Calculated properties

strontium zinc copper oxide Sr3ZnCuO5 in Imm2, No. 44 by DFT (r2SCAN) (remark: doubtful: the cell and its end members may not have kept one structure) => Sr3Cu2O5–Sr3Zn2O5 mixing energy (Immm endmembers as reference) -9.328 meV atom⁻¹